B2 MgTl
functional: r2SCAN
bulk modulus B_0: 41 GPa

FePd3(20-21) (P-3m1)
functional: r2SCAN
E_surf: 1.53 J/m^2

Sc17InTe9S18 (Imm2)
functional: HSEsol
average volume per atom: 24.5 Å³/atom

barium metaniobate (BaNb2O6) (Pbam)
functional: r2SCANh
remark: without LO-TO splitting
maximum zone-center phonon frequency (no LO-TO splitting): 854 1/cm

Ni5OF8 (P-1)
functional: r2SCANh
calculated smallest direct gap: 3.69 eV
crystallographic density D_x: 4.98 g/cm3
energy above the convex hull of competing phases: 61 meV/atom

Zn32SiTe31 (P-4m2)
functional: r2SCAN
crystallographic density D_x: 5.56 g/cm3
energy above the convex hull of competing phases: 36 meV/atom
cohesion energy: 2.42 eV per atom
total DOS at the Fermi energy: 0.08 per eV per atom

Mg2HfZr4TiN8 (C2/m)
functional: r2SCAN
bulk modulus B_0: 247 GPa

CoRuCu (P3m1)
functional: r2SCAN
bulk modulus B_0: 215 GPa

bismuth cobaltite (BiCoO3) (R-3)
functional: r2SCAN+U
G-modulus: 26 GPa
tensile modulus: 62 GPa

VSb2I2 (P-3m1)
functional: HSE06
calculated band gap: 1.71 eV

GeSi2 (I4_1/amd)
functional: r2SCAN
crystallographic density D_x: 3.41 g/cm3
energy above the convex hull of competing phases: 9 meV/atom
cohesion energy: 4.40 eV per atom

W2MoAu2Si5 (P4/nmm), (001) surface
functional: r2SCAN
E_surf: 1.08 J/m^2

Ni8FeO9 (I4/mmm)
functional: r2SCAN+U
total magnetic moment per atom: 0.00 μ_B/atom

GaAl3As4 (P-43m)
functional: r2SCAN
average volume per atom: 22.9 Å³/atom

niobium pentoxide (Nb2O5) (C2)
functional: HSE06
total magnetic moment per atom: 0.00 μ_B/atom

ZrCo3 (Cmcm)
functional: r2SCAN
E_f: -0.10 eV per atom